First-principles data

Task: estimate the HSE result for a Ge-for-P substitution in rhombohedral K4BeP2 [R-3m] (1 in 14).
Answer: theoretical energy separation between the highest filled and lowest empty states 0.817 eV, total spin magnetic moment of the cell 1 μB and largest on-site spin moment 0.249 μB

Q: What does r2SCANh give for a Rh-for-Ge substitution (site 2 of 2) in orthorhombic GeS2 [Fdd2] (1 in 12)?
A: The theoretical energy separation between the highest filled and lowest empty states is 1.141 eV, the total spin magnetic moment of the cell is 1 μB and the largest on-site spin moment is 0.392 μB.

Q: What does DFT-LDA give for a P-for-Si substitution (site 7 of 7) in trigonal Sn3Ge2Si7 [P3m1] (1 in 21)?
A: The theoretical energy separation between the highest filled and lowest empty states is 0.000 eV.

Task: estimate the GGA-PBEsol result for a neutral Te antisite on the Sb site in a sheet of SnBiSbTe4 (28-atom cell) (remark: doubtful: the moment doesn't fit the electron count, so bands are partly filled on this k-mesh).
Answer: theoretical energy separation between the highest filled and lowest empty states 0.000 eV

Task: estimate the GGA-PBEsol result for a neutral Se antisite on the Pb site (site 2 of 7) in monoclinic Pb7Se4Te3 [Cm] (42-atom cell).
Answer: theoretical energy separation between the highest filled and lowest empty states 0.000 eV

Task: estimate the r2SCAN+D3(BJ)-ATM result for cubic Nb3Al2C [P4132].
Answer: theoretical energy separation between the highest filled and lowest empty states 0.000 eV

Q: What does HSE give for an In-for-Pb substitution (next to 5 Se and 1 Te) in orthorhombic ordered PbSe0.4Te0.6 [Fmmm] (1 in 15)?
A: The theoretical energy separation between the highest filled and lowest empty states is 0.000 eV.

Q: What does r2SCAN+rVV10 give for a Si-for-P substitution (site 3 of 3) in monoclinic In7NP6 [Cm] (1 in 12)?
A: The theoretical energy separation between the highest filled and lowest empty states is 0.000 eV.

Q: What does HSE give for a substitutional S atom (site 1 of 2) in rhombohedral C [R-3m] (3.57% S)?
A: The theoretical energy separation between the highest filled and lowest empty states is 0.045 eV.

Task: estimate the HSE result for the neutral Cl self-interstitial in orthorhombic SnClBr [Pnma] (24-atom cell).
Answer: theoretical energy separation between the highest filled and lowest empty states 0.000 eV

Q: What does GGA-PBEsol give for a Pb-for-In substitution (next to 3 As and 1 Sb) in rhombohedral In3GaAsSb3 [R3m] (1 in 12)?
A: The theoretical energy separation between the highest filled and lowest empty states is 0.000 eV.

Task: estimate the HSE result for a Pb-for-Sn substitution (next to 4 Ge) in monoclinic Sn2Ge9Si [Cm] (1 in 4).
Answer: theoretical energy separation between the highest filled and lowest empty states 0.062 eV

Task: estimate the GGA-PBEsol result for Ru substituting for Si in β-MoSi2 [P6222] (1 in 18).
Answer: theoretical energy separation between the highest filled and lowest empty states 0.000 eV

Task: estimate the BEEF-vdW result for Zn substituting for Cd (next to 3 O) in Cd3O2S [Cc] (1 in 18).
Answer: theoretical energy separation between the highest filled and lowest empty states 0.186 eV

Q: What does HSE give for a Mn-for-Fe substitution in beta-FeB4O7 (1 in 4)?
A: The theoretical energy separation between the highest filled and lowest empty states is 3.916 eV, the total spin magnetic moment of the cell is 17 μB and the largest on-site spin moment is 4.596 μB.

Task: estimate the HSE result for N substituting for O (site 1 of 4) in MgZn3O4 [Pmc21] (12.5% N).
Answer: theoretical energy separation between the highest filled and lowest empty states 0.000 eV, total spin magnetic moment of the cell 1 μB and largest on-site spin moment 0.596 μB

Q: What does HISS give for a Sb-for-S substitution (next to 3 In and 1 Mg) in rhombohedral MgMnIn4S8 [R3m] (1 in 16) (remark: not the ground state)?
A: The theoretical energy separation between the highest filled and lowest empty states is 0.000 eV, the total spin magnetic moment of the cell is 9 μB and the largest on-site spin moment is 4.622 μB.

Task: estimate the HSE result for a Se-for-P substitution in tetragonal In4PAs2Sb [P-4m2] (1 in 4).
Answer: theoretical energy separation between the highest filled and lowest empty states 0.000 eV

Task: estimate the LDA (VWN) result for a neutral Rb vacancy in RbNa2Au3Bi2 [R-3m] (32-atom cell).
Answer: theoretical energy separation between the highest filled and lowest empty states 0.000 eV

Task: estimate the r²SCAN result for a Cu-for-Ni substitution (16-fold site) in cubic UNi5 [F-43m] (1 in 20) (remark: doubtful: the moment doesn't fit the electron count, so bands are partly filled on this k-mesh).
Answer: theoretical energy separation between the highest filled and lowest empty states 0.000 eV

Q: What does r2SCAN+rVV10 give for Sb substituting for Al in RuAl2 [I4/mmm] (1 in 32)?
A: The theoretical energy separation between the highest filled and lowest empty states is 0.000 eV.

Task: estimate the HSE result for the neutral Zr vacancy (site 1 of 2) in hexagonal ZrPdAs [P63/mmc] (36-atom cell).
Answer: theoretical energy separation between the highest filled and lowest empty states 0.000 eV

Task: estimate the PBE0 result for a Si-for-Ge substitution in orthorhombic HfPtGe [Pnma] (1 in 8).
Answer: theoretical energy separation between the highest filled and lowest empty states 0.000 eV

Q: What does WC give for Zn3Ga2Sn3N8 [P-4]?
A: The theoretical energy separation between the highest filled and lowest empty states is 0.162 eV.

Q: What does DD-PBE0 give for a Se-for-Br substitution in rhombohedral SnZrBr6 [R-3] (1 in 24)?
A: The theoretical energy separation between the highest filled and lowest empty states is 1.412 eV, the total spin magnetic moment of the cell is 1 μB and the largest on-site spin moment is 0.344 μB.

Q: What does GGA-PBEsol give for the neutral In vacancy in tetragonal In2GaP2As [I-4m2] (30-atom cell)?
A: The theoretical energy separation between the highest filled and lowest empty states is 0.000 eV.

Task: estimate the HSE result for a P-for-Bi substitution (3-fold site) in laitakarite (Bi4Se3) (1 in 16).
Answer: theoretical energy separation between the highest filled and lowest empty states 0.053 eV

When CuSO4 (Pnma) is measured, the ordered moment is 0.83 μB (for Cu, 4.2 K).
Task: estimate the HSE12s result for chalcocyanite (CuSO4) (remark: not the ground state).
Answer: theoretical energy separation between the highest filled and lowest empty states 5.149 eV and largest on-site spin moment 0.867 μB

Q: What does GGA-PBEsol give for chalcopyrite CdSnAs2 [I-42d]?
A: The theoretical energy separation between the highest filled and lowest empty states is 0.029 eV.

Task: estimate the HSE result for an Al-for-Zn substitution (site 3 of 6) in trigonal Mg2Zn6S5Se3 [P3m1] (1 in 18).
Answer: theoretical energy separation between the highest filled and lowest empty states 0.000 eV

Task: estimate the rVV10 result for I substituting for S (site 7 of 8) in TiSn3S8 [P3m1] (1 in 24) (remark: doubtful: the moment doesn't fit the electron count, so bands are partly filled on this k-mesh).
Answer: theoretical energy separation between the highest filled and lowest empty states 0.000 eV

Q: What does r²SCAN give for the neutral Si vacancy (site 1 of 4) in tetragonal ordered Sn0.0625Si0.4375Ge0.5 [P-42m] (32-atom cell)?
A: The theoretical energy separation between the highest filled and lowest empty states is 0.000 eV.